NaAgLi₂H₈N₄ (space group C2, no. 5), ε_[001] = +3.6%, uniaxial | vdW-DF2 | hole mass (harmonic mean over directions): 1.721 m_e
HfZrSeS₃O₂, 2D slab, under an in-plane biaxial strain of +2% | LDA | hole mass (harmonic mean over directions): 0.387 m_e | energy relative to the unstrained cell: 6.671 meV/atom | mean in-plane stress, positive in tension: 2.570 N/m
monoclinic AlNbO₄ (space group C2/m, no. 12) | PBE (remark: doubtful) | hole mass (harmonic mean over directions): 3.060 m_e
ordered Cd₀.₅Zn₀.₅Se (space group P-3m1, no. 164) | optB88-vdW | hole mass (harmonic mean over directions): 0.980 m_e
CdMg₅Te₆ (space group C2, no. 5), ε_[010] = +2%, uniaxial | r²SCAN | hole mass (harmonic mean over directions): 0.472 m_e
Sc₃YAl₂N₆ (space group C2/m, no. 12) | r²SCAN | hole mass (harmonic mean over directions): 0.381 m_e
ordered Ti₀.₅Zr₀.₅S₂ (space group P3m1, no. 156) | WC (remark: doubtful: the gap is so narrow that the bands may be inverted) | hole mass (harmonic mean over directions): 0.541 m_e
CaHI, 2D slab, constrained to the CaHBr lattice | r²SCAN+D3(BJ)-ATM+SOC (remark: doubtful) | hole mass (harmonic mean over directions): 0.510 m_e